{"formula": "H at the Σ5 (210)[001] symmetric tilt grain boundary in fcc Ir", "case": "interstitial solute, N/A = 1.21 nm⁻²", "xc": "r2SCAN", "shortest H-Ir distance [Å]": 1.81, "Bader charge of the H solute [e]": -0.04, "expansion normal to the boundary, relative to the clean one [Å]": 0.02}
{"formula": "HNEt2 adsorbed on Ru(0001), with a full layer of H in fcc hollows", "case": "molecular adsorption, coverage 0.99 nm⁻²", "xc": "r²SCAN+rVV10", "deformation energy of the surface [eV]": 0.11, "deformation energy of the adsorbate [eV]": 0.12, "interaction energy of the deformed adsorbate and surface [eV]": -0.87, "nonlocal dispersion term of the adsorption energy [eV]": -0.47}
{"formula": "β-Ga2O3 (C2/m) with I on 2.78% of the O sites (1.6×10²¹ cm⁻³)", "case": "periodic array of neutral dopants, site beside 3 Ga (1 of them tetrahedral), at the undoped r2SCAN lattice, no spin-orbit coupling", "xc": "r2SCAN", "remark": "not checked against measurements; forms that distort the whole host were lower; the valence band edge is ill-defined", "theoretical mean energy of the lowest impurity band in the gap (above the valence band edge) [eV]": 0.38, "theoretical bottom of the lowest impurity band in the gap (above the valence band edge) [eV]": 0.13, "theoretical top of the lowest impurity band in the gap (above the valence band edge) [eV]": 0.63, "filling of the lowest impurity band in the gap [%]": 100, "share on I of the lowest impurity band in the gap [%]": 34, "share on I's neighbors of the lowest impurity band in the gap [%]": 5}
{"formula": "gallium and fluorine co-doped monoclinic ZrO2 (P21/c) with cation-site and anion-site dopant fractions of 3.12% and 1.56% respectively", "case": "fully relaxed Zr31GaO63F supercell, one special quasi-random structure", "xc": "r²SCAN+rVV10", "mean static permittivity (at fixed strain)": 19.4, "lowest principal static permittivity (at fixed strain)": 16.0, "middle principal static permittivity (at fixed strain)": 20.6, "highest principal static permittivity (at fixed strain)": 21.8}
{"formula": "gas-phase dissociative electron attachment e⁻ + MnMe(CO) → MnMe⁻ + CO", "xc": "B2GP-PLYP-D3(BJ)//ωB97X-D3(BJ)", "remark": "not checked against measurements; spin-contaminated; a structure keeps a stray imaginary mode", "thermochemical threshold energy at 0 K [eV]": -0.32}
{"formula": "InGaZnO4", "sg": "#10", "case": "Zn_{Ga}, Ga and Zn ordered in rows, charge +1, spin 1, about Cs symmetry, nucleus: Zn with 5 O at 1.93 to 2.18 Å, part of the defect, 2.07 Å from the atom with the most spin", "xc": "HSE06", "remark": "the isotropic part lacks core polarization", "isotropic ⁶⁷Zn hyperfine coupling a [MHz]": -13.2, "axial ⁶⁷Zn hyperfine coupling b (A∥ = a + 2b) [MHz]": 0.48}
{"formula": "amorphous phase of In-Ga-Zn-O with 10:1:1 cation stoichiometry", "case": "O atom (bonded to 3 In and 1 Ga; 3.68 Å from the defect) at interstitial H (charge -1; as H on metal; nearest metals In at 1.9 Å, In at 2.3 Å, In at 2.9 Å, Ga at 3.1 Å and Ga at 3.4 Å)", "xc": "LAK on r²SCAN geometries", "remark": "such values missed their lab check; a learned potential made the glass; usually not the lowest form at this charge", "quadrupole coupling C_Q of ¹⁷O [MHz]": 2.05}
{"formula": "L12 Al3Sc", "case": "Ir_{Al}", "xc": "RPBE", "remark": "not checked against measurements", "relaxation volume [Å³]": -4.0, "slope of the formation energy with tensile biaxial strain in the (001) plane (minimum over orientations) [meV/%]": 8, "slope of the formation energy with tensile biaxial strain in the (001) plane (maximum over orientations) [meV/%]": 45, "slope of the formation energy with tensile strain under uniaxial stress along [100] (minimum over orientations) [meV/%]": 3, "slope of the formation energy with tensile strain under uniaxial stress along [100] (maximum over orientations) [meV/%]": 33}
{"formula": "monoclinic (P21/c) Hf0.5Zr0.5O2 with La on 3.12% of the cation sites and F on 1.56% of the anion sites", "case": "stress-free, one quasi-random Zr16Hf15LaO63F cell", "xc": "PBEsol", "remark": "not checked against measurements", "mean optical permittivity": 5.10}
{"formula": "a 4-atom Ir cluster on monolayer 1T-PtSe2", "case": "unreacted with the surface", "xc": "rev-vdW-DF2", "remark": "the same calculation in r2SCAN+rVV10 missed its lab check; a much lower form may have been missed; rests on an intact structure that is metastable against reacting with the surface", "energy of the heaped or upright form less the flat-lying form [eV]": -0.91}
{"formula": "amorphous phase of In-Ga-Zn-O with 4:2:3 cation stoichiometry", "case": "O atom (bonded to 1 In and 3 Zn; 2.46 Å from the defect) at an O vacancy holding two H (charge +2; as one H on metal and a hydroxyl; the missing O was bonded to 3 In; nearest metals In at 2.1 Å, In at 2.5 Å, Zn at 2.8 Å, In at 2.9 Å and Zn at 3.4 Å)", "xc": "r2SCAN", "remark": "such values missed their lab check; a learned potential made the glass", "quadrupole coupling C_Q of ¹⁷O [MHz]": 3.49, "field-gradient asymmetry η": 0.89}
{"formula": "gaseous diisopropylamine (HNiPr2)", "case": "N atom (bonded to H and 2 C), free gas-phase molecule", "xc": "r²SCAN ΔSCF on r²SCAN+rVV10 geometries", "core-level N 1s binding energy (from the vacuum level, calibrated to one measured line) [eV]": 404.12, "core-level N 1s binding-energy shift (relative to N bonded to 3 H in gaseous NH3) [eV]": -1.40, "initial-state part of the N 1s shift (relative to N bonded to 3 H in gaseous NH3) [eV]": -0.02, "final-state (screening) part of the N 1s shift (relative to N bonded to 3 H in gaseous NH3) [eV]": -1.38}
{"formula": "B-doped wurtzite Al0.67Sc0.33N with B on 12.5% of cation sites", "case": "fully relaxed Al26Sc16B6N48 supercell, one special quasi-random structure", "xc": "HSE06", "static permittivity perpendicular to c (at fixed strain)": 10.27, "static permittivity along c (at fixed strain)": 16.21}
{"formula": "β-Si3N4", "case": "P_{Si}, minimum-energy configuration at every charge state", "xc": "r2SCAN", "remark": "not checked against measurements", "relaxation volume (charge +1, Fermi level at the valence band top) [Å³]": -3.0, "relaxation volume (charge +1, Fermi level at the conduction band bottom) [Å³]": -0.7, "slope of the formation energy with tensile biaxial strain in the (001) plane (charge +1, Fermi level at the valence band top) [meV/%]": 59, "slope of the formation energy with tensile strain under uniaxial stress along [100] (charge +1, Fermi level at the valence band top, minimum over orientations) [meV/%]": 7, "slope of the formation energy with tensile strain under uniaxial stress along [100] (charge +1, Fermi level at the valence band top, maximum over orientations) [meV/%]": 23}
{"formula": "B1-phase ZnO with Mg occupying 66.7% of cation sites", "case": "fully relaxed Mg32Zn16O48 supercell, one special quasi-random structure", "xc": "r2SCAN", "remark": "not checked against measurements", "lattice constant a [Å]": 4.226}
{"formula": "hydroxylated (-111) face of monoclinic-phase HfO2 bearing 2.3 terminal and 2.3 bridging OH groups per square nanometer", "case": "F atom (in FN; bonded to N) of reacted NF3 (split into FN (on O) and 2 × F (on Hf)), surface coverage 0.76 nm⁻²", "xc": "r²SCAN ΔSCF on r²SCAN+rVV10 geometries", "remark": "not checked against measurements; other products may be lower; less sure, as electrons probably drifted into a level that the hole pulls down", "core-level F 1s binding-energy shift (relative to F bonded to N in gaseous NF3) [eV]": -4.08, "final-state (screening) part of the F 1s shift (relative to F bonded to N in gaseous NF3) [eV]": -2.54}
{"formula": "Mg-doped rutile TiO2 with 1 Mg replacing Ti and 1 O vacancy per 8 formula units", "case": "coherent (110) epitaxy on MoO2, most stable of the configurations tested, P1, ideal rutile setting with a ≤ b, single-domain state at 0 K, strain held fixed", "xc": "r²SCAN+rVV10 with PBEsol's Born charges and ε∞", "remark": "this method missed its lab check; for one orientation of the dopants; the cell is polar, so this may be a frozen ferroelectric's response; undoped rutile TiO2 comes out much too soft", "mean static permittivity": 42.2, "static permittivity normal to the film": 38.3, "static permittivity along a": 36.5, "static permittivity along b": 38.2, "static permittivity along c": 51.9}
{"formula": "reaction SiCH3* + H* → CH4* + Si* on Si-terminated C54-TiSi2(111)", "xc": "r²SCAN+rVV10//rev-vdW-DF2", "remark": "not checked against measurements; the surface itself rearranges", "reaction energy (each species adsorbed separately) [eV]": 0.19}
{"formula": "GaN", "case": "Mn_{Ga}-V_{Ga} associate, spin state with total moment 2 μB for defect charge -1 and 3 μB for defect charge -2", "xc": "DD-r²SCAN", "remark": "the spin is unsure; may be a broken-symmetry spin state; from an extrapolated curve; such barriers missed their lab check, and real ones can be far lower", "classical capture barrier from the configuration-coordinate curves (electron capture at charge -1) [eV]": 0.32, "classical capture barrier from the configuration-coordinate curves (hole capture at charge -2) [eV]": 1.29}
{"formula": "gas-phase reaction WOBr → WBr + O", "xc": "a collision-limit estimate on ωB97M(2)//PBE0-D3(BJ) with Lindemann falloff", "remark": "not checked against measurements", "log10 of an upper bound on the rate constant in s⁻¹ (300 °C, in 100 Pa of N2)": -57.5}
{"formula": "O vacancy near the interface in Hf0.5Zr0.5O2/SiO2/Si(001)", "case": "0.9 Å into the amorphous Hf0.5Zr0.5O2 from interface 3, the second interface of SiO2 with Hf0.5Zr0.5O2, at a site bonded to 1 Si + 2 Zr", "xc": "TASK", "remark": "one site in one model; the glass itself may hold the carrier; includes a wider rearrangement of the stack; not converged with the cell's size; a lower structure may be missing; the same calculation in HSE06 missed its lab check", "transition level above valence band of Si (+2/0) [eV]": 0.46}
{"formula": "bixbyite In2O3", "case": "Zn_{In}, 24d site, 6-fold O coordination, mean distance 2.19 Å", "xc": "r²SCAN with HSE06 band edges", "remark": "the host's gap may be too narrow; the carriers probably lie mostly on the host's atoms; this method missed its lab check", "transition level above valence band (+2/+1) [eV]": 0.58, "transition level below conduction band (+2/+1) [eV]": 2.02, "transition level above valence band (+1/0) [eV]": 0.88, "transition level below conduction band (+1/0) [eV]": 1.73, "transition level above valence band (0/-1) [eV]": 1.28, "transition level below conduction band (0/-1) [eV]": 1.32}
{"formula": "CH3C(CH3)NH on N-terminated ε-TaN(10-11)", "xc": "r²SCAN+rVV10//rev-vdW-DF2", "remark": "the same calculation in rev-vdW-DF2 missed its lab check", "adsorption energy (negative if bound) [eV]": -3.31, "formation energy (against CH4(g), NH3(g) and H2(g)) [eV]": 0.21}
{"formula": "amorphous SiO2 with 4.1 Si-CH3 per nm²", "case": "tricarbonyl(trimethylenemethane)ruthenium adsorbed, 1.45 nm² cell", "xc": "transition-state theory on rev-vdW-DF2//r²SCAN+rVV10", "remark": "not checked against measurements; one patch of a glass that a learned potential made; the slab may have a lower form", "log10 of the rate constant of molecular desorption in s⁻¹ (150 °C)": 12.4}